DFT results

crystal, symmetry, theory, longitudinal speed of sound in a polycrystal [km/s], transverse speed of sound in a polycrystal [km/s], elastic Debye temperature [K]
orthorhombic intermetallic LaPtGa2Al, Imm2, PBEsol, 4.332, 2.286, 282.1
IrRuCuAl, F-43m, MACE-MPA-0 (machine-learned potential), 5.330, 2.838, 397.4
Sc2Zr2FeRuCo2, I4mm, PBEsol, 5.756, 3.029, 405.2
orthorhombic ZrTiPdPtSi2, I2_12_12_1, PBEsol, 5.659, 2.903, 372.9
orthorhombic BaSrRu4Ge2AsP, Amm2, HSE06, 4.615, 2.877, 349.7
Sc6As2PSe3, C2/m, PBEsol, 5.976, 3.496, 429.8
cubic strontium germanide (Sr2Ge), Fm-3m, PET-OMAD-S (machine-learned potential), 3.251, 1.794, 180.2
orthorhombic K2NaIBr2, Immm, PBEsol, 2.895, 1.611, 164.4
Ca4LaYSe6, C2/m, PBEsol, 4.806, 2.796, 315.5
YLu3Zn2In2, P-4m2, PBEsol, 3.625, 1.983, 232.9
cubic intermetallic TaNbMoPd, F-43m, MACE-MPA-0 (machine-learned potential), 4.880, 1.946, 257.3
orthorhombic barium lithium silver phosphide (Ba4Li3AgP4), Imm2, PBEsol, 4.463, 2.679, 302.9